* a-Si3N4 surface model with 4.3 NH2 sites and 4.3 NH sites per nm², etch step (*N)3Si(NH2) + HF(g) → (*N)2SiF(NH2) + *NH (HF breaking the Si-N back bond, with a neighbouring group of the surface as the proton's relay), at the Si that starts bonded to N at 1.72, N at 1.75, N at 1.77 and N at 1.77 Å, whose 1.77 Å bond breaks, 1.16 nm² cell: HSE06-D3(BJ)//r²SCAN+rVV10 (remark: one patch of a glass that a learned potential made; one site of one small amorphous model; the saddle covers only a later part of the step; the surface is metastable, as it has a lower form) computed thin-slab bandgap (transition state, surface states included) 4.34 eV
* CGeV2 MAX phase, r2SCAN structure: r²SCAN + SOC + Boltzmann transport with a constant mean free path (remark: not checked against measurements) relative resistivity change in a transverse magnetic field (orbital effect, averaged over three axes, B times mean free path of 100 T nm) 1.5 %, relative resistivity change in a transverse magnetic field (orbital effect, averaged over three axes, B times mean free path of 1000 T nm) 42 %, orbital Δρ∥/ρ0 averaged over three axes at Bℓ = 100 T·nm 0.20 %, orbital Δρ∥/ρ0 averaged over three axes at Bℓ = 1000 T·nm 5.2 %
* non-crystalline In-Zn oxide of metal composition In:Zn = 1:1, O atom (neighbours Zn at 1.91 Å (which has 4 O), Zn at 2.06 Å (4 O), In at 2.10 Å (5 O), In at 2.27 Å (6 O); H at 2.20 Å; 2.2 Å from the defect) at interstitial H (charge 0; as H on metal; nearest metals Zn at 1.6 Å, Zn at 1.9 Å, In at 2.4 Å, Zn at 3.1 Å and Zn at 3.2 Å): HSE06 on r²SCAN geometries (remark: a learned potential made the glass; the structure isn't a minimum in HSE06; this form is never the stable one in HSE06) ¹⁷O a_iso -26.0 MHz, ¹⁷O hyperfine principal value (smallest in magnitude) 0.2 MHz, principal ¹⁷O hyperfine coupling constant of intermediate magnitude 0.5 MHz, oxygen-17 principal hyperfine parameter A of largest magnitude -78.7 MHz
* aqueous C2H4N4, singlet, protonated at ring N; ligand, in any protonation state: 3-amino-1,2,4-triazole: ωB97M-V/SMD//B3LYP-D4 with 12 explicit outer waters average summed intrinsic atomic orbital charge of the outer-sphere waters -0.13 e
* wurtzite GaN (P63mc), Ge on N's site, charge 0, spin 1/2, about C1 symmetry, nucleus: Ge with 4 Ga at 2.24 to 2.33 Å, part of the defect and with the most spin: hybrid DFT (HSE06) (remark: the isotropic part lacks core polarization) ⁷³Ge hyperfine principal value A1 (ordered by increasing magnitude) 38.4 MHz, intermediate-magnitude principal value of the ⁷³Ge hyperfine tensor 38.5 MHz, principal component of A(⁷³Ge) with the largest absolute value -43.6 MHz
* bare TiN(100), reaction MoO2Cl2 → MoO2Cl* + Cl* at a full inhibitor layer of pyridine (bound by pyridine → C5H4N* + ½ H2; 4.5 per nm²), 1.78 nm² cell, gas at 10 Pa: transition-state theory on r²SCAN+rVV10 (remark: not checked against measurements; from a constrained structure, not a true saddle; the top may be a constrained point on the way into the layer; with estimated vibrations) log10 of the backward rate constant (s⁻¹) at 400 °C 3.6
* entrance-channel complex of the gas-phase Si(CH3)4 + AlCl3 → SiCl(CH3)3 + Al(CH3)Cl2 exchange reaction, singlet: ωB97X-D3(BJ) distance between the Si and C atoms whose bond is broken in the reaction 1.91 angstrom, bond order (Mayer) of the Si–C bond broken on going from reactants to products 0.98, distance between the Al and Cl atoms whose bond is broken in the reaction 2.10 angstrom, bond order (Mayer) of the Al–Cl bond broken on going from reactants to products 1.19, Si-Cl internuclear distance for the bond formed in going from reactants to products 5.04 angstrom, Mayer bond order of the new Si–Cl bond made by the reaction 0.00
* an isolated pair of neutral Si and Hf atoms, lowest electronic state found, relative to the separate atoms: scalar-relativistic LDA (remark: not checked against measurements) interaction potential at an internuclear distance of 0.6 Å 775.7 eV, interaction potential at an internuclear distance of 0.7 Å 453.2 eV, interaction potential at an internuclear distance of 0.8 Å 282.2 eV
* melt-quenched amorphous InGaZnO4 (quench rate 270 K/ps), In atom (bonded to 5 O and 1 H; to 6 O without the defect; 2.35 Å from the defect) at an O vacancy holding two H (charge +2; as one H on metal and a hydroxyl; the missing O was bonded to 2 In and 1 Ga; nearest metals Ga at 1.8 Å, In at 2.4 Å, Zn at 2.9 Å, In at 3.0 Å and In at 3.7 Å): HSE06 on r²SCAN geometries (remark: such values missed their lab check, which had only other elements; a learned potential made the glass) QCC C_Q for In-115 -340 MHz
* perovskite compound CaZrO3, stress-free, space group Pnma, pseudocubic axes a ≤ b ≤ c: DFT (PBEsol) (remark: not checked against measurements) mean interoctahedral B–X–B bond angle 144.8 degrees, largest departure of a unit-cell angle from 90° 2.0 degrees
* protonolysis reaction HfCl4(g) + H2O2(g) → Hf(OOH)Cl3(g) + HCl(g): ωB97M-V//ωB97X-D3(BJ) (remark: this method missed its lab check on transition metals' reaction enthalpies) enthalpy of reaction at 298 K -0.9 kJ/mol, reaction Gibbs free energy (T = 100 °C, p = 1 bar) -0.1 kJ/mol, reaction Gibbs free energy (T = 200 °C, p = 1 bar) 0.0 kJ/mol, reaction Gibbs free energy (T = 300 °C, p = 1 bar) 0.0 kJ/mol, reaction Gibbs free energy (T = 400 °C, p = 1 bar) -0.2 kJ/mol
* isolated neutral Lu–Hf diatomic system, lowest electronic state found, relative to the separate atoms: scalar-relativistic PBE0 (remark: not checked against measurements; lacks spin-orbit coupling, which matters here) interaction potential at an internuclear distance of 1.8 Å 5.829 eV, interaction potential at an internuclear distance of 2 Å 1.702 eV, interaction potential at an internuclear distance of 2.2 Å -0.202 eV, interaction potential at an internuclear distance of 2.4 Å -1.009 eV